We ran HSE06 on lithium- and zirconium-codoped wurtzite GaN, with 4.17% and 8.33% of cation sites occupied, respectively (no applied stress, one SQS realization with cell contents Ga42Zr4Li2N48) (remark: not checked against measurements) and found that its c-axis longitudinal speed of sound under open-circuit conditions is 7.59 km s⁻¹.
We ran r²SCAN+rVV10 on a near-interface O dangling bond back-bonded to three Hf for amorphous HfO2 on monolayer MoS2 (2.0 Å into the amorphous HfO2 from interface 1, Fermi level at the VBM of monolayer MoS2, against H2 molecules) (remark: one site in one model; the carrier is trapped on other atoms nearby; not checked against measurements) and found that its defect formation energy at charge 0, measured from the H-passivated configuration of the site is 2.22 eV.
We ran PBE0-D3(BJ)//ωB97X-D3(BJ) on the gas-phase dissociative electron attachment e⁻ + SiH2Br → SiH2⁻ + Br (remark: not checked against measurements) and found that its reaction threshold energy from thermochemistry at 0 K is 1.99 eV.
We ran HSE06 on r²SCAN geometries on a Ga atom (neighbours O at 1.81, 1.83, 1.85 and 1.86 Å; nearest metal Zn at 3.05 Å; 4.11 Å from the defect) at an O vacancy (charge +1; the missing O was bonded to 2 Ga and 1 Zn; nearest metals Ga at 1.9 Å, Zn at 2.2 Å, Ga at 2.9 Å, Ga at 3.0 Å and Ga at 3.6 Å) in amorphous Ga-Zn oxide (Ga:Zn = 1:1) (remark: a learned potential made the glass; this form is never the stable one in HSE06) and found that its s-orbital spin population in the atom's PAW sphere is -0.001 electrons, its α minus β p-electron population in the atom's PAW sphere is -0.002 electrons and its d component of the site-projected spin magnetisation (PAW sphere) is 0.001 electrons.
We ran rev-vdW-DF2//r²SCAN+rVV10 on H2O/fluorinated m-HfO2(-111) (18.3 F nm⁻²) (associative (non-dissociative) adsorption at 0.76 nm⁻²) (remark: not checked against measurements; the surface is metastable, as it has a lower form; a bond of the surface opens) and found that its adsorption energy (negative if bound) is -0.97 eV.
We ran ωB97M-V/C-PCM//B3LYP-D4 with no outer waters and a literature proton hydration energy on the aqueous equilibrium [Pt(OH)4(H2O)2] + Cl⁻ + H⁺ ⇌ [PtCl(OH)3(H2O)2] + H2O (remark: not checked against measurements, and ωB97M-V/SMD's mean absolute error on binding constants is 8.1 log units) and found that its log K at 25 °C is 9.9.
When gaseous Pt(SiH3)Cl(CO)2 is calculated with ωB97X-D3(BJ), the dipole moment is 3.80 D.
When the gas-phase dissociation GeMe(NMe2)⁻ → GeMe⁻ + NMe2 is calculated with ωB97M-V//ωB97X-D3(BJ) (remark: not checked against measurements), the D(0 K) is 2.57 eV.